First-principles data

MnNi5Zn4 (P4/mmm) by r2SCAN → plasma energy 5.48 eV, RMS Fermi velocity 6.18 ×10⁵ m/s, product of electrical resistivity ρ and carrier mean free path λ 11.4 ×10⁻¹⁶ Ω m², minimum plasma energy ħω_p 5.14 eV, largest intraband plasma frequency 5.64 eV, ρ × λ (best axis) 10.4 ×10⁻¹⁶ Ω m²
Ag7PdF12 (R-3, no. 148) by r2SCAN → plasma energy 0.92 eV, RMS Fermi velocity 1.48 ×10⁵ m/s, product of electrical resistivity ρ and carrier mean free path λ 91.7 ×10⁻¹⁶ Ω m², minimum plasma energy ħω_p 0.84 eV, largest intraband plasma frequency 1.06 eV, ρ × λ (best axis) 69.5 ×10⁻¹⁶ Ω m²